Simulation summary

| compound | case | method | remark | stable charge state at the VBM of GaN [e] | q (EF at GaN CBM) [e] |
|---|---|---|---|---|---|
| a Ga dangling bond (backed by three N) with added OH near the interface of SiO2 on the polar faces of GaN | 0.7 Å into the GaN from interface 1, the Ga face, (0001), of GaN against SiO2 | TASK | one site in one model; shallow levels aren't counted; a lower structure may be missing; the passivant also bonds to other atoms; the defect moves or rebonds away from this site | 2 | 0.00 |
| •N=Si2 center near the Si3N4 interface with polar GaN surfaces | interface 1, GaN (0001) (Ga face)/amorphous Si3N4, d = 3.3 Å into the Si3N4 | HISS | one site in one model; shallow levels aren't counted; the defect moves or rebonds away from this site | 1 | -1 |
| N vacancy near the interface of Al0.25Ga0.75N strained in-plane to the GaN(0001) lattice | 4.2 Å deep in GaN from interface 1, the Ga-polar (0001) face of GaN in contact with Al0.25Ga0.75N, 4-fold Ga coordinated | HSE06 hybrid DFT | one site in one model; shallow levels aren't counted | 3 | -1 |
| an O vacancy near the interface of Al2O3 on GaN(0001) | 0.8 Å into the amorphous Al2O3 from interface 1, the Ga face, (0001), of GaN against Al2O3 | HSE06 hybrid DFT | one site in one model; shallow levels aren't counted; a lower structure may be missing | 2 | 0.00 |
| N vacancy near the interface of Al0.5Ga0.5N strained in-plane to the GaN(0001) lattice | 1.0 Å into the Al0.5Ga0.5N from interface 1, the Ga-face (0001) of GaN against Al0.5Ga0.5N, site bonded to 1 Al + 3 Ga | TASK | one site in one model; shallow levels aren't counted | 1 | -1 |
| an N dangling bond (backed by three Ga) near the interface of Al2SiO5 on GaN(0001) | 1.2 Å into the GaN from interface 2, the N face, (000-1), of GaN against Al2SiO5 | r2SCAN meta-GGA | one site in one model; shallow levels aren't counted | 0.00 | -1 |